Calculated properties

compound & functional & electronic density of states near the Fermi level (within about 0.2 eV) [states/eV per atom] \\
\hline
WC-type niobium nitride & DFT (PBE) & 0.116 \\